DFT results

Task: estimate the DFT (PBE) result for AlB₂P₂Sb [P3m1, #156] (2.5 GPa) (remark: without LO-TO splitting).
Answer: top zone-centre optical mode 713 cm⁻¹

Q: What does PBE+D3(BJ) give for PbZrN2 [P3m1] (remark: without LO-TO splitting)?
A: The top zone-centre optical mode is 698 cm⁻¹.

Q: What does DFT (PBE) give for Li₂CdSiS₄ [I-4, #82] (ε_[001] = -1%, uniaxial) (remark: without LO-TO splitting)?
A: The top zone-centre optical mode is 490 cm⁻¹.

Q: What does MACE-MPA-0 (machine-learned potential) give for AuPb2Sn2 [Ccc2] (remark: without LO-TO splitting)?
A: The top zone-centre optical mode is 108 cm⁻¹.

Q: What does DFT (PBE) give for NaBi [P4/mmm, #123] (0.5 GPa) (remark: without LO-TO splitting)?
A: The top zone-centre optical mode is 173 cm⁻¹.

Q: What does PBE+D3(BJ) give for ordered MoSe₁.₅Te₀.₅ [P3m1, #156] (-1% isotropic strain within the (0001) plane) (remark: without LO-TO splitting)?
A: The top zone-centre optical mode is 346 cm⁻¹.

Task: estimate the PET-MAD-S 1.6 (machine-learned potential) result for GeBiGaSe₄ [I-4m2, #119] (remark: without LO-TO splitting).
Answer: top zone-centre optical mode 174 cm⁻¹

Task: estimate the MACE-MPA-0+D3(BJ) (machine-learned potential) result for ordered Ca₀.₅Sr₀.₅ZrO₃ [P4/mmm, #123] (remark: without LO-TO splitting).
Answer: top zone-centre optical mode 819 cm⁻¹

Task: estimate the PET-MAD-S 1.6 (machine-learned potential) result for Na₆CS [P-6m2, #187] (remark: without LO-TO splitting).
Answer: top zone-centre optical mode 333 cm⁻¹

Task: estimate the MACE-MPA-0 (machine-learned potential) result for LiCu₃O₂ [Pn-3m, #224] (remark: without LO-TO splitting).
Answer: top zone-centre optical mode 344 cm⁻¹

Q: What does PET-MAD-S 1.6 (machine-learned potential) give for CaInAs [P6₃/mmc, #194] (remark: without LO-TO splitting)?
A: The top zone-centre optical mode is 201 cm⁻¹.

Task: estimate the MACE-MPA-0 (machine-learned potential) result for AgAsS₂ [R-3m, #166] (remark: without LO-TO splitting).
Answer: top zone-centre optical mode 253 cm⁻¹

Q: What does PET-OMat-S (machine-learned potential) give for FeCoB [Cm, #8] (remark: without LO-TO splitting)?
A: The top zone-centre optical mode is 547 cm⁻¹.

Q: What does DFT (PBEsol) give for SnGe₂S₃ [Cm, #8] (remark: doubtful: it relaxed to a cell whose proportions differ from the given one's by over 8%; without LO-TO splitting)?
A: The top zone-centre optical mode is 259 cm⁻¹.

Task: estimate the PET-OMAD-S+D3(BJ) (machine-learned potential) result for SrHgPBr [Pmm2, #25] (ε_[001] = -1%, uniaxial) (remark: without LO-TO splitting).
Answer: top zone-centre optical mode 344 cm⁻¹

Task: estimate the MACE-MPA-0 (machine-learned potential) result for MoTiN₂ [P4/mmm, #123] (remark: without LO-TO splitting).
Answer: top zone-centre optical mode 424 cm⁻¹

Q: What does MACE-MPA-0 (machine-learned potential) give for ordered Hf₀.₇₅Ti₀.₂₅B [Cmmm, #65] (remark: without LO-TO splitting)?
A: The top zone-centre optical mode is 501 cm⁻¹.

Task: estimate the SevenNet-0 (machine-learned potential) result for RbIF₂ [R-3m, #166] (remark: without LO-TO splitting).
Answer: top zone-centre optical mode 354 cm⁻¹

Task: estimate the DFT (PBE) result for Li₂Zn [P6/mmm, #191] (remark: without LO-TO splitting).
Answer: top zone-centre optical mode 382 cm⁻¹

Q: What does DFT (r2SCAN) give for ZnSnO₃ [R32, #155] (remark: without LO-TO splitting)?
A: The top zone-centre optical mode is 674 cm⁻¹.

Task: estimate the DFT (PBEsol) result for In2Ga3AlP6 [P3m1] (remark: without LO-TO splitting).
Answer: top zone-centre optical mode 443 cm⁻¹

Task: estimate the PBE+D3(BJ) result for InTe [R3m] (remark: without LO-TO splitting).
Answer: top zone-centre optical mode 201 cm⁻¹

Task: estimate the MACE-MPA-0 (machine-learned potential) result for ScTaO₄ [Cmc2₁, #36] (remark: without LO-TO splitting).
Answer: top zone-centre optical mode 956 cm⁻¹

Task: estimate the PBE+D4 result for CuAu-ordered Al₀.₅Ga₀.₅As (remark: without LO-TO splitting).
Answer: top zone-centre optical mode 374 cm⁻¹